PBEsol predicts that InAlMo$_{2}$O$_{8}$ in P$\bar{3}$m1, no. 164 (under biaxial strain of -0.5% in the (0001) plane) has a strain energy E$_{s}$ of 0.420 meV/atom and a ⟨σ$_{∥}$⟩ (tension positive) of -0.842 GPa.